Fm3̄m CsF (100) covered by Pm3̄m SrMg (100) / r²SCAN+rVV10 / shortest interatomic distance across the interface: 2.04 Å / interface dipole Δ: 3.29 eV
Fm-3m Ag(110) on R-3m KBiS2(10-14) / r²SCAN+rVV10 / shortest interatomic distance across the interface: 2.55 Å / interface dipole Δ: 0.800 eV
F4̄3m ZnTe (110) covered by I4/m Nb₅Te₄ (100) / r²SCAN+rVV10 / shortest interatomic distance across the interface: 3.01 Å / interface dipole Δ: -0.0854 eV
F4̄3m AlP (100) covered by Im3̄m Li (100) / r²SCAN+rVV10 / shortest interatomic distance across the interface: 2.36 Å / interface dipole Δ: -1.09 eV
Cmcm CaPtO₃ (010) covered by Fm3̄m TiN (100), lattice match 3 / r²SCAN+rVV10 / shortest interatomic distance across the interface: 1.88 Å / interface dipole Δ: -3.84 eV
P6₃/mmc Co (0001) covered by P6₃/mmc Cr₂AlC (0001) / r²SCAN+rVV10 / shortest interatomic distance across the interface: 2.31 Å
Fd3̄m Lu₂Sn₂O₇ (110) covered by Fm3̄m Al (111) / r²SCAN+rVV10 / shortest interatomic distance across the interface: 1.76 Å / interface dipole Δ: -0.770 eV
Fm-3m HoAs(100) on P3121 Te(10-10) / r²SCAN+rVV10 / shortest interatomic distance across the interface: 2.67 Å / interface dipole Δ: -0.837 eV
Fm-3m Ag(100) on P212121 As2O5(100), fit 2 / r²SCAN+rVV10 / shortest interatomic distance across the interface: 2.33 Å / interface dipole Δ: -1.74 eV
Immm Li₂PdO₂ (011) covered by Fm3̄m Au (111) / r²SCAN+rVV10 / shortest interatomic distance across the interface: 2.61 Å / interface dipole Δ: 1.92 eV
Pbcn CaNb₂O₆ (100) covered by P6₃/mmc Tm (101̄0) / r²SCAN+rVV10 / shortest interatomic distance across the interface: 2.16 Å
Cmc2₁ BaMgF₄ (010) covered by P6₄22 TaSi₂ (0001), lattice match 2 / r²SCAN+rVV10 / shortest interatomic distance across the interface: 2.19 Å / interface dipole Δ: 1.44 eV
I4̄2d AgAlTe₂ (110) covered by Pnma TiSi (110) / r²SCAN+rVV10 / shortest interatomic distance across the interface: 2.50 Å / interface dipole Δ: -0.510 eV
Pm3̄m Ca₃SnO (110) covered by Im3̄m W (110) / r²SCAN+rVV10 / shortest interatomic distance across the interface: 2.80 Å / interface dipole Δ: 2.82 eV
P-6m2 MoC(10-10) on Fd-3m ZnGa2O4(110) / r²SCAN+rVV10 / shortest interatomic distance across the interface: 1.41 Å / interface dipole Δ: 0.323 eV
C2/m BiSe₂ (100) covered by P6/mmm NdGa₂ (101̄2) / r²SCAN+rVV10 / shortest interatomic distance across the interface: 2.45 Å / interface dipole Δ: -1.94 eV